DFT results

1. a Ge dangling bond (backed by two Si and one Ge) with added F near the interface of SiO2 on relaxed Si0.75Ge0.25(001), 0.9 Å into the Si0.75Ge0.25 from interface 1: HISS (remark: one site in one model; one charge is only metastable; a lower structure may be missing; the passivant doesn't stay bonded at the defect; the defect moves or rebonds away from this site; the same calculation in HSE06 missed its lab check) transition level above valence band of Si0.75Ge0.25 (0/-1) 2.03 eV, transition level above valence band of Si0.75Ge0.25 (0/-2) 1.88 eV, transition level above valence band of Si0.75Ge0.25 (-1/-2) 1.72 eV